DFT results

Task: estimate the HSE06 + transition-state theory with r²SCAN prefactors result for a single H2 molecule in an interstitial position in amorphous InGaZnO4 (averaged over void-adjacent sites) (remark: a learned potential made the glass; not checked against measurements).
Answer: log10 of the per-second rate of H2 relocation over the lowest barrier, 0 charge state, 100 °C -0.7, log10 of the per-second rate of H2 relocation over the lowest barrier, 0 charge state, 250 °C 3.0 and log10 of the per-second rate of H2 relocation over the lowest barrier, 0 charge state, 400 °C 5.1